1. low-density a-InGaZnO₄ (ρ = 5.24 g/cm³), O atom (bonded to 2 In and 2 Zn at 1.92 to 2.16 Å), undefected host, quenched structure no. 2: HSE06 on r2SCAN geometries (remark: such values missed their lab check; a learned potential made the glass) nuclear quadrupole coupling constant C_Q of ¹⁷O 2.30 MHz
2. amorphous In-Zn mixed oxide with a molar In-to-Zn ratio of 1:3, O atom (neighbours Zn at 1.87 Å (which has 3 O), Zn at 2.06 Å (5 O), In at 2.09 Å (5 O), Zn at 2.13 Å (5 O); 2.45 Å from the defect) at an O vacancy (charge +2; the missing O was bonded to 1 In and 3 Zn; nearest metals Zn at 2.0 Å, Zn at 2.3 Å, In at 2.6 Å, Zn at 2.7 Å and Zn at 3.3 Å): HSE06 on r2SCAN geometries (remark: such values missed their lab check; a learned potential made the glass; the sign means little, as η is near 1) nuclear quadrupole coupling constant C_Q of ¹⁷O -2.53 MHz, quadrupolar asymmetry 0.86
3. amorphous In-Ga-Zn-O (In:Ga:Zn = 3:1:2), O atom (bonded to 3 In; 2.55 Å from the defect) at an O vacancy (charge +2; the missing O was bonded to 3 In; nearest metals In at 2.1 Å, In at 2.2 Å, In at 2.6 Å, In at 2.7 Å and Zn at 3.6 Å): LAK on r2SCAN geometries (remark: such values missed their lab check; a learned potential made the glass) nuclear quadrupole coupling constant C_Q of ¹⁷O 5.49 MHz
4. amorphous In-Ga mixed oxide with a molar In-to-Ga ratio of 1:1, O atom (bonded to 4 In; 3.67 Å from the defect) at an O vacancy (charge 0; the missing O was bonded to 4 In; nearest metals In at 1.7 Å, In at 2.1 Å, In at 2.5 Å, In at 2.6 Å and Ga at 3.8 Å): HSE06 on r2SCAN geometries (remark: such values missed their lab check; a learned potential made the glass; includes a lasting rearrangement of the glass) nuclear quadrupole coupling constant C_Q of ¹⁷O 1.98 MHz
5. amorphous In-Ga-Zn-O (In:Ga:Zn = 2:3:1), O atom (bonded to 1 In and 2 Ga; 3.36 Å from the defect) at interstitial H (charge -1; as a hydroxyl; nearest metals Ga at 2.5 Å, In at 2.5 Å, Ga at 2.6 Å, Ga at 3.0 Å and Ga at 3.0 Å): r²SCAN (remark: such values missed their lab check; a learned potential made the glass; it may ionize in a larger cell; metals trap two of the electrons, and in HSE06 such forms are almost never as stable as charge +1) nuclear quadrupole coupling constant C_Q of ¹⁷O 5.80 MHz, quadrupolar asymmetry 0.31
6. amorphous In-Ga-Zn-O (In:Ga:Zn = 2:2:1), O atom (bonded to 3 In and 1 Ga at 1.84 to 2.57 Å), undefected host, quenched structure no. 1: r2SCAN with semicore states (remark: such values missed their lab check; a learned potential made the glass) nuclear quadrupole coupling constant C_Q of ¹⁷O 4.08 MHz
7. amorphous In-Ga-Zn-O (In:Ga:Zn = 4:1:1), O atom (bonded to 3 In and 1 Ga; 3.88 Å from the defect) at an O vacancy holding one H (charge -1; as H on metal; the missing O was bonded to 3 In and 1 Ga; nearest metals In at 1.6 Å, In at 1.7 Å, In at 2.5 Å, In at 3.3 Å and In at 3.4 Å): r²SCAN (remark: such values missed their lab check; a learned potential made the glass; it may ionize in a larger cell; metals trap two of the electrons, and in HSE06 such forms are almost never as stable as charge +1) nuclear quadrupole coupling constant C_Q of ¹⁷O 4.32 MHz, quadrupolar asymmetry 0.20
8. amorphous In-Ga-Zn-O (In:Ga:Zn = 5:1:3), O atom (bonded to 3 In and 1 Zn at 2.06 to 2.23 Å), undefected host, quenched structure no. 4: r2SCAN with semicore states (remark: such values missed their lab check; a learned potential made the glass; the sign means little, as η is near 1) nuclear quadrupole coupling constant C_Q of ¹⁷O 1.07 MHz